the Mo/Si-terminated tetragonal MoSi2(110) surface with one top-plane Si atom replaced by Ga was studied in RPBE on rescaled rev-vdW-DF2 geometries (remark: the same calculation in rev-vdW-DF2 missed its lab check on pure metals), where its substitution energy of Ga for Si (Ga referenced to gas-phase GaH3 minus 3/2 H2, Si to solid Si) equals -1.08 eV and its solute segregation energy (zero at the corresponding site 4.5 Å deep, negative where this site is more stable) equals -0.60 eV.